Simulation summary

bare, unpassivated (-111) surface of the monoclinic polymorph of ZrO2, surface Zr atom (bonded to 6 O, and to Cl of the adsorbate; 1.3 Å below the adsorbate-free surface's top heavy atom; one of 4 alike) beside reacted WCl6 (split into Cl5W (on O and Zr) and Cl (on Zr)), at a coverage of 0.75/nm² | r2SCAN ΔSCF on r2SCAN+rVV10 geometries (remark: its lab check passed, but had no case like this; its calibration, in a metal, may not carry over; other products may be lower; less sure for a transition metal in a compound) | core-level Zr 3d5/2 binding energy (from the vacuum level of the adsorbate-free surface, calibrated to one measured line) 186.74 eV